Calculated properties

PBEsol on HSE06 geometries run on 4H-SiC [P63mc], C on Si's site next to S on C's site, 4H polytype, charge +1, spin 1/2, on the hexagonal site of C and the quasi-cubic site of Si, about Cs symmetry, nucleus: Si with 4 C at 1.87 to 1.89 Å, 2.61 Å from the atom with the most spin, mean of 2 alike (remark: the isotropic part lacks core polarization) finished: isotropic ²⁹Si hyperfine coupling a = -50.3 MHz, axial ²⁹Si hyperfine coupling b (A∥ = a + 2b) = -2.40 MHz
r2SCAN with half a core hole run on non-crystalline In–Ga–Zn oxide with [In]:[Ga]:[Zn] = 1:3:6, O atom (of a hydroxyl; neighbours Ga at 1.89 Å (which has 4 O), Zn at 2.10 Å (5 O), Zn at 2.21 Å (4 O); H at 0.977 Å; 0.98 Å from the defect) at interstitial H (charge +1; as a hydroxyl; nearest metals Zn at 2.3 Å, Ga at 2.5 Å, Ga at 2.6 Å, Zn at 2.7 Å and Ga at 3.1 Å) (remark: such values missed their lab check; a learned potential made the glass) finished: shift of the onset of the O K-edge absorption (relative to the same atom without the defect) = 2.33 eV, shift of the centroid of the O K-edge absorption (relative to the same atom without the defect) = 1.13 eV
r2SCAN+rVV10 run on O/Ru(0001) at θ = 1/4 ML, hcp hollow sites, (2×2), band of the antisymmetric deformation of CH3 bonded to Ru (mixed with the antisymmetric deformation of CH3 bonded to In; 2 modes per cell) at the reacting site after the step InMe3 → InMe2* + Me*, simulation cell of 1.0 nm² (remark: such values missed their lab check in r2SCAN+rVV10; the product may have lower forms) finished: harmonic wavenumber (intensity-weighted mean) = 1426 cm-1, harmonic wavenumber with D in place of H = 1034 cm-1
r2SCAN+rVV10 run on In (single atom) / free-standing pristine 1L InSe, saddle-point geometry for through-sheet diffusion finished: deformation energy of the sheet = 4.37 eV
rev-vdW-DF2//r2SCAN+rVV10 run on β-ZrF4(-111) slab, reaction Zr* + 4 F* + 2 HNMe2(g) → Zr vacancy + ZrF2(NMe2)2(g) + 2 HF(g) at a top Zr atom (originally bonded to 6 F), cell area 1.80 nm² (remark: r2SCAN+rVV10 missed its lab check on which materials etch) finished: overall reaction energy per atom removed = 4.25 eV
LAK on r2SCAN geometries run on non-crystalline In–Ga–Zn oxide with [In]:[Ga]:[Zn] = 3:2:1, O atom (bonded to 1 In, 2 Ga and 1 Zn; 2.51 Å from the defect) at an O vacancy holding one H (charge +1; as H on metal; the missing O was bonded to 2 In, 1 Ga and 1 Zn; nearest metals Ga at 1.8 Å, Zn at 2.1 Å, In at 2.2 Å, In at 2.5 Å and In at 3.4 Å) (remark: such values missed their lab check; a learned potential made the glass; the sign means little, as η is near 1) finished: quadrupole coupling C_Q of ¹⁷O = 1.69 MHz
HSE06 on r2SCAN geometries run on amorphous In2O3 (a-In2O3), In atom (with a share of the trapped electrons; neighbours O at 2.03, 2.18 and 2.26 Å; nearest metal In at 2.77 Å; 2.91 Å from the defect) at interstitial H (charge -1; as a hydroxyl; nearest metals In at 2.7 Å, In at 2.8 Å, In at 2.9 Å, In at 3.2 Å and In at 3.7 Å) (remark: such values missed their lab check, which had only other elements; a learned potential made the glass; metals trap two of the electrons, and in HSE06 such forms are almost never as stable as charge +1) finished: quadrupole coupling C_Q of ¹¹⁵In = -423 MHz, field-gradient asymmetry η = 0.68
HSE06 run on polar orthorhombic hafnium oxide [Pca21], F_O–F_O center, charge -1, spin 1/2, on the O site with 3 Hf at a mean 2.10 Å and the O site with 4 Hf at a mean 2.18 Å, about C1 symmetry, nucleus: Hf with 6 O at 2.09 to 2.26 Å, 3.19 Å from the atom with the most spin (remark: hardly checked against measurements for such a metal; this charge is never the stable one; the electron may be partly the host's own; the orbital term is left out, and may be large; the isotropic part lacks core polarization) finished: principal ¹⁷⁷Hf hyperfine value (smallest in size) = -18.7 MHz, principal ¹⁷⁷Hf hyperfine value (middle in size) = -37.7 MHz, principal ¹⁷⁷Hf hyperfine value (largest in size) = -39.5 MHz
rev-vdW-DF2 run on bond-breaking step RhH(CO)4* → Rh(CO)4* + hydrogen adatom on rhodium (111) with a preadsorbed CO density of 6.0 nm⁻², A = 1.01 nm² (remark: this method missed its lab check on clean surfaces' barriers; a ligand is bound by another atom than usual; the layer rearranges into a higher form than its reference, and a lower one may exist) finished: reverse activation barrier from the separately adsorbed products = 1.00 eV
ωB97X-D3(BJ) run on an intermediate of the gas-phase ligand exchange WH(O)2Cl + BH3 → WH2(O)2 + BH2Cl, singlet, whose only reacting bonds are the old W-Cl and the new W-H, off the path finished: W-Cl distance (bond that the reaction breaks) = 2.29 Å, W-Cl Mayer bond order (bond that the reaction breaks) = 1.06, B-H distance (bond that the reaction breaks) = 3.16 Å, B-H Mayer bond order (bond that the reaction breaks) = 0.00, W-H distance (bond that the reaction forms) = 1.69 Å, W-H Mayer bond order (bond that the reaction forms) = 0.94
r2SCAN + harmonic transition-state theory run on Al2O3/Al0.25Ga0.75N(0001) interface with a nearby oxygen vacancy, 1.7 Å into the amorphous Al2O3 from interface 2, the N face, (000-1), of Al0.25Ga0.75N against Al2O3, total charge +1, reaction: H in the O vacancy → the vacancy + H on a nearby anion (remark: one path at one site in one model; a higher saddle may be missing; the products have a lower arrangement; only H's modes are counted, with one too many at the saddle; no tunnelling; not checked against measurements) finished: kinetic isotope effect on the reverse rate, hydrogen over deuterium (at 125 °C) = 1.1, kinetic isotope effect on the reverse rate, hydrogen over deuterium (at 400 °C) = 1.0
HSE06-D3(BJ)//r2SCAN+rVV10 run on (0001)-oriented beta-Si3N4 with surface concentrations of 6.0 NH2/nm2 and 6.0 NH/nm2, reaction Ga-N-H* + AlCl3 → Ga-N-AlCl2* + HCl (next cycle's ligand exchange; following N-H* + GaMe3 → N-GaMe2* + CH4 and then N-GaMe2* + NH3 → N-GaMe(NH2)* + CH4 and then N-GaMe(NH2)* + NH3 → N-Ga(NH2)2* + CH4; the grafted Ga is bonded to one N and one NH2 of the surface), simulation cell of area 1.50 nm² (remark: not checked against measurements) finished: adsorption energy before reaction (negative if bound) = -2.97 eV, reaction energy (from the separated reactants to the separated products, at the best site found) = -1.07 eV
HSE06 run on diamond-cubic Ge [Fd-3m], Pt on Ge's site, at the measured lattice, charge -1, spin 1/2, about Cs symmetry, nucleus: Ge with 4 Ge at 2.44 to 2.45 Å, 4.02 Å from the atom with the most spin, mean of 2 alike (remark: sensitive to the k-mesh; rough, as it's sensitive to the k-mesh; the isotropic part lacks core polarization) finished: principal ⁷³Ge hyperfine value (smallest in size) = -15.3 MHz, principal ⁷³Ge hyperfine value (middle in size) = -16.0 MHz, principal ⁷³Ge hyperfine value (largest in size) = -22.6 MHz
PBE0-D3(BJ)//ωB97X-D3(BJ) run on reactant complex of the gas-phase addition Nb((CH3)3CN)(N(CH3)2)3 + CH3OH → Nb((CH3)3CNH)(N(CH3)2)3(CH3O), S = 0 (remark: not checked against measurements) finished: enthalpy at 298 K relative to the separated reactants = -28.9 kJ/mol
PBE0-D3(BJ)/SMD//B3LYP-D4 run on the aqueous cleavage of the Ga-O bond of GaCl2(H2O)-OGa(OH)2(H2O) (a cluster model of Ga2O3) by HF2⁻, 3 further explicit waters, etchant at 1 mol/L, an alternative to the lowest path found, a path on which the metal first binds the new group (remark: this method missed its lab check; the metal has fewer neighbors than in many solids, so may react far more easily than its film; the metal may hold too few waters; ωB97M-V's barriers on metals are below measured ones; forms with a further bridge, which can be much lower, were left out) finished: Gibbs energy barrier at 25 °C (largest rise from the reactants or any minimum reached first) = 36.1 kJ/mol
HSE06 run on V_O + H near the interface of amorphous Al2O3 on beta-Ga2O3(-201), 6.0 Å into β-Ga2O3 from interface 1 (remark: one site in one model; the passivant doesn't stay bonded at the defect; its depth differs with its charge; not checked against measurements) finished: passivation reaction energy (negative if exothermic) exchanging atoms with H2 molecules (Fermi level at mid-gap of β-Ga2O3) = -0.55 eV